## α-PbO2-type MgF2, (221) surface
r²SCAN results
surface energy per unit area: 0.87 J m-2